β-Si3N4 in P63/m, As on N's site, 6h N site, neutral, As relaxed off the site, 1e20 defects/cm³, averaged over directions by PBEsol (partly with r²SCAN force constants) + T-matrix and Boltzmann transport (remark: the same calculation in r2SCAN missed its lab check; may not be converged in the phonon mesh; this method makes the pure crystal's conductivity far too high) -> increase in inverse thermal conductivity at room temperature 10 m K/kW